the Cs-Tl-Pb compound CsTlPb in Cm, No. 8 was studied in DFT (PBEsol), where its magnetization M equals 0.0 Bohr magnetons per atom.
Within r2SCAN meta-GGA, zinc indium telluride (ZnIn₂Te₄) in I4̄, No. 82 is found to have a magnetization M of 0.0 Bohr magnetons per atom.
Zr₁₅VO₃₂ (zirconium vanadium oxide) in P1, No. 1 was studied in r²SCAN+U (remark: the magnetic order is undecided), where its magnetization M equals 0.0 Bohr magnetons per atom.
Within r2SCAN meta-GGA, KIrSe2 in R-3m is found to have a magnetization M of 0.0 Bohr magnetons per atom.
Ba₄O₃ (barium oxide) in R3̄m, No. 166 was studied in optB86b-vdW, where its magnetization M equals 0.0 Bohr magnetons per atom.
Within r²SCAN+U, Ba₂CuCr₂F₁₄ (barium copper chromium fluoride) in C2/c, No. 15 (remark: the magnetic order is undecided) is found to have a magnetization M of 0.2 Bohr magnetons per atom.
Within r²SCAN+rVV10, Co4Ni3 in R-3m is found to have a magnetization M of 1.3 Bohr magnetons per atom.
Hg₅Te₄S in R3m, No. 160 was studied in r2SCAN meta-GGA, where its magnetization M equals 0.0 Bohr magnetons per atom.
AgBi₄Te₇ (silver bismuth telluride) in P3̄m1, No. 164 was studied in HSE06+D3, where its magnetization M equals 0.0 Bohr magnetons per atom.
Within r2SCAN meta-GGA, Rb2TeF7 in C2/c is found to have a magnetization M of 0.0 Bohr magnetons per atom.
Within r2SCAN meta-GGA, Ga₂Ag₂Se₃S in C2, No. 5 is found to have a magnetization M of 0.0 Bohr magnetons per atom.
gadolinium disulfide (GdS₂) in P2₁/c, No. 14 was studied in r2SCAN meta-GGA, where its magnetization M equals 0.0 Bohr magnetons per atom.
Ag₂PtF₆ (silver platinum fluoride) in P3̄1m, No. 162 was studied in r2SCAN meta-GGA, where its magnetization M equals 0.0 Bohr magnetons per atom.
HfZr₂N (hafnium zirconium nitride) in Cmc2₁, No. 36 was studied in r2SCAN meta-GGA, where its magnetization M equals 0.0 Bohr magnetons per atom.
Within r2SCAN meta-GGA, GeSi₇ in R3̄m, No. 166 is found to have a magnetization M of 0.0 Bohr magnetons per atom.
the Ca-Ni-In compound CaNiIn₄ in Cmcm, No. 63 was studied in DFT (PBEsol), where its magnetization M equals 0.0 Bohr magnetons per atom.
In6Si2O7 in P-3 was studied in r2SCAN meta-GGA, where its magnetization M equals 0.0 Bohr magnetons per atom.
Within r2SCAN meta-GGA, CaCu9Ga4 in I4/mcm is found to have a magnetization M of 0.0 Bohr magnetons per atom.
AlCuSiSe₄ in I4̄, No. 82 was studied in r2SCAN meta-GGA, where its magnetization M equals 0.0 Bohr magnetons per atom.
Pb3(BO3)2 in C2/m was studied in r2SCAN meta-GGA, where its magnetization M equals 0.0 Bohr magnetons per atom.
Within r²SCAN+rVV10, LaAsTe in Pnma, No. 62 is found to have a magnetization M of 0.0 Bohr magnetons per atom.
Within r2SCAN meta-GGA, the Fe-Ni compound Fe₈Ni in I4/mmm, No. 139 is found to have a magnetization M of 2.5 Bohr magnetons per atom.
antiperovskite SnMn₃N was studied in r2SCAN meta-GGA (remark: the magnetic order is undecided), where its magnetization M equals 0.0 Bohr magnetons per atom. In the lab, SnMn3N (Pm-3m) shows a saturation moment per atom of 0.396 μB (perovskite, ferromagnetic, per Mn atom).
Within r2SCAN meta-GGA, AgMg2AlTe4 in I-4 is found to have a magnetization M of 0.0 Bohr magnetons per atom.
Within r²SCAN+rVV10, SbSe₂ in Cmc2₁, No. 36 is found to have a magnetization M of 0.0 Bohr magnetons per atom.
Within r2SCAN meta-GGA, GdIr₃B₂ (gadolinium iridium boride) in P6/mmm, No. 191 (remark: the magnetic order is undecided) is found to have a magnetization M of 1.2 Bohr magnetons per atom.
Within r²SCANh, gallium(II) oxide (GaO) in Imm2, No. 44 is found to have a magnetization M of 0.0 Bohr magnetons per atom.
pyrite-type palladium dinitride was studied in r2SCAN meta-GGA, where its magnetization M equals 0.0 Bohr magnetons per atom.
Within HSE06+D3, PbSb₂Te₄ in R3̄m, No. 166 is found to have a magnetization M of 0.0 Bohr magnetons per atom.
Within HSE06 hybrid DFT, stannite copper magnesium tin selenide is found to have a magnetization M of 0.0 Bohr magnetons per atom.
α-dineodymium trisulfide was studied in r2SCAN meta-GGA (remark: 4f moments left out), where its magnetization M equals 0.0 Bohr magnetons per atom.
Within r2SCAN meta-GGA, the Na-Ba-Cd compound NaBa₄Cd₃ in P4/mmm, No. 123 is found to have a magnetization M of 0.0 Bohr magnetons per atom.